TASK run on Sr4SSe3 [Pmmm] finished: directionally averaged hole effective mass (harmonic mean) = 0.588 m_0